Simulation summary

compound, symmetry, case, theory, remark, result
tetragonal Hf2Zn, I4/mmm, -, LAK, -, density of states N(E) averaged over approximately E_F ± 0.4 eV 0.557 states/eV per atom
trigonal Bi2Cu2InPd2Sn, P3m1, 1 + 1 superlattice, optB88-vdW, -, density of states N(E) averaged over approximately E_F ± 0.4 eV 0.414 states/eV per atom
HfZrTaNbS8, P2/m, 1 + 1 superlattice, PBE+D3(BJ), doubtful, density of states N(E) averaged over approximately E_F ± 0.4 eV 0.369 states/eV per atom
C15 HfZn2, -, -, PBE, "doubtful: the average over energy may be far from the value at the Fermi level itself, and can even change the other way", density of states N(E) averaged over approximately E_F ± 0.4 eV 0.885 states/eV per atom
orthorhombic GeSiTiV, Pmmm, 2 + 2 superlattice, WC, -, density of states N(E) averaged over approximately E_F ± 0.4 eV 0.655 states/eV per atom
cubic chromium (Cr), Im-3m, -, r2SCAN, -, density of states N(E) averaged over approximately E_F ± 0.4 eV 0.614 states/eV per atom
tetragonal C2NPTa2Zr2, P4/mmm, 1 + 1 superlattice, PBEsol, -, density of states N(E) averaged over approximately E_F ± 0.4 eV 0.351 states/eV per atom
orthorhombic B4CoFeNi2, Pmm2, 1 + 1 superlattice, SCAN, -, density of states N(E) averaged over approximately E_F ± 0.4 eV 0.298 states/eV per atom; DOS spin polarization near E_F 7.22 %; maximum spin magnetic moment on a single atom 1.550 Bohr magnetons
ZrNbCN, P4/nmm, 2 + 2 superlattice, PBEsol, -, density of states N(E) averaged over approximately E_F ± 0.4 eV 0.358 states/eV per atom
hcp hafnium, P63/mmc, -, RPBE, -, density of states N(E) averaged over approximately E_F ± 0.4 eV 0.927 states/eV per atom
A15 Nb3Sb, -, -, PBEsol+SOC, -, density of states N(E) averaged over approximately E_F ± 0.4 eV 0.607 states/eV per atom
orthorhombic Al2AsP, Pmmn, 2 + 2 superlattice, PBEsol, -, density of states N(E) averaged over approximately E_F ± 0.4 eV 0.319 states/eV per atom
trigonal AsCd2I2Mn2P, P3m1, 1 + 1 superlattice, LDA, -, density of states N(E) averaged over approximately E_F ± 0.4 eV 0.525 states/eV per atom; DOS spin polarization near E_F -14.07 %; maximum spin magnetic moment on a single atom 3.838 Bohr magnetons
trigonal Al2CGa2O2Si, P3m1, 1 + 1 superlattice, PBE, -, density of states N(E) averaged over approximately E_F ± 0.4 eV 0.246 states/eV per atom
Eu4SeSTe2, P4/mmm, 1 + 1 superlattice, PBE, -, density of states N(E) averaged over approximately E_F ± 0.4 eV 0.186 states/eV per atom; DOS spin polarization near E_F 83.63 %; maximum spin magnetic moment on a single atom 7.059 Bohr magnetons
MgVAs2, P63/mmc, -, r2SCAN, -, density of states N(E) averaged over approximately E_F ± 0.4 eV 0.240 states/eV per atom; DOS spin polarization near E_F 33.78 %; maximum spin magnetic moment on a single atom 1.154 Bohr magnetons
platinum (Pt), -, -, r2SCAN, -, density of states N(E) averaged over approximately E_F ± 0.4 eV 1.473 states/eV per atom
orthorhombic Al2HfSb2V, F222, -, LDA, -, density of states N(E) averaged over approximately E_F ± 0.4 eV 0.482 states/eV per atom
trigonal BiNi2Sn, P-3m1, 2 + 2 superlattice, PBEsol, -, density of states N(E) averaged over approximately E_F ± 0.4 eV 0.541 states/eV per atom; G_VRH 48.98 GPa; aggregate Young's modulus Y (VRH) 128.9 GPa; Poisson's ratio (Voigt–Reuss–Hill average) 0.316; polycrystalline longitudinal elastic wave velocity v_l 4.177 km/s; transverse sound velocity v_t of the polycrystalline aggregate 2.167 km/s
ZrTiGe2, Pmn21, -, PW91, -, density of states N(E) averaged over approximately E_F ± 0.4 eV 0.417 states/eV per atom
PdRuNi2Ge2Si2, Pm, 1 + 1 superlattice, LDA, -, density of states N(E) averaged over approximately E_F ± 0.4 eV 0.303 states/eV per atom
rhombohedral C2Hf3N2Zr3, R3, 1 + 1 superlattice, PBE, -, density of states N(E) averaged over approximately E_F ± 0.4 eV 0.581 states/eV per atom
monoclinic Co2FeNi2Ru, Pc, 2 + 2 superlattice, LDA, -, density of states N(E) averaged over approximately E_F ± 0.4 eV 1.504 states/eV per atom; DOS spin polarization near E_F -20.09 %; maximum spin magnetic moment on a single atom 2.283 Bohr magnetons
monoclinic AsBiLi2Mg2, P21/m, 2 + 2 superlattice, r2SCAN+rVV10, -, density of states N(E) averaged over approximately E_F ± 0.4 eV 0.107 states/eV per atom